{"formula": "orthorhombic MgSe4TeZn4", "sg": "Imm2", "xc": "DFT-PBEsol", "remark": "doubtful", "mean electronic relative permittivity": 7.181, "long-wavelength refractive index (mean over directions)": 2.680}
{"formula": "Cs2SrPb2Se4", "sg": "C2/m", "case": "-1.5% biaxial strain in the (001) plane, other dimensions held", "xc": "DFT-PBEsol", "remark": "doubtful", "mean electronic relative permittivity": 6.480, "long-wavelength refractive index (mean over directions)": 2.546}
{"formula": "tetragonal Cl5Cs4Tl", "sg": "I4", "xc": "DFT-PBEsol", "mean electronic relative permittivity": 2.780, "long-wavelength refractive index (mean over directions)": 1.667, "birefringence (extraordinary less ordinary index)": -0.003}
{"formula": "tetragonal Br2Cs3N6Rb", "sg": "P4", "case": "in the Cs3RbN6I2 lattice", "xc": "r2SCAN+D3(BJ)", "mean electronic relative permittivity": 2.525, "long-wavelength refractive index (mean over directions)": 1.589, "birefringence (extraordinary less ordinary index)": -0.092}
{"formula": "RbPbTlBr6", "sg": "P312", "xc": "DFT-PBEsol", "mean electronic relative permittivity": 3.705, "long-wavelength refractive index (mean over directions)": 1.925}
{"formula": "Cd6ZrO8", "sg": "Fm-3m", "xc": "DFT (r2SCAN)", "remark": "doubtful", "mean electronic relative permittivity": 4.964, "long-wavelength refractive index (mean over directions)": 2.228}
{"formula": "rhombohedral BiI6InRb2", "sg": "R3", "xc": "DFT (r2SCAN)", "remark": "doubtful", "mean electronic relative permittivity": 5.734, "long-wavelength refractive index (mean over directions)": 2.394}
{"formula": "CaGa2S2Te2", "sg": "C2", "xc": "AK13", "mean electronic relative permittivity": 5.144, "long-wavelength refractive index (mean over directions)": 2.268}